r²SCAN+rVV10 with HSE06 band edges predicts that BaF2(110) [Fm-3m] deposited on TbNiSb(110) [F-43m] (remark: 4f levels left out) has a VBO (BaF2 relative to TbNiSb) of -5.58 eV and a CBO (BaF2 relative to TbNiSb) of 2.81 eV. r²SCAN with hybrid band edges gives Hf0.9Al0.1O1.95 on a GaN substrate (remark: a learned potential made the glass) a VBO (GaN relative to Hf0.9Al0.1O1.95) of 1.05 eV. r²SCAN+rVV10 with HSE06 band edges predicts that ZnSb2O6(100) [P42/mnm] deposited on TiO2(100) [P42/mnm] has a VBO (ZnSb2O6 relative to TiO2) of -0.604 eV and a CBO (ZnSb2O6 relative to TiO2) of -1.17 eV. r²SCAN+rVV10 gives I4/mcm Nb5Si3(110) on Fm-3m LiI(110) (remark: this method failed a lab check: work of separation) a work of separation W_sep of 0.994 J m⁻². r²SCAN with HSE06 band edges predicts that a film of LaSi2 on SiGe(001) has an n-SBH of 0.955 eV and a p-SBH of 0.0796 eV. r2SCAN meta-GGA predicts that Ta3MoNi2B4 (Cm) has a W_ad on α-Al2O3(0001) (r2SCAN) of 3.53 J m⁻² and a W_ad/W_coh on α-Al2O3(0001) (r2SCAN) of 0.42. r²SCAN+rVV10 gives BaSb2O6(11-20) [P-31m] with a SnO2(101) [P42/mnm] overlayer a work of separation W_sep of 1.38 J m⁻², a closest atomic contact across the interface of 2.04 Å and an interface dipole of 1.30 eV. r2SCAN meta-GGA predicts that a film of Tl on InP(110) has an interfacial energy γ of 0.592 J m⁻².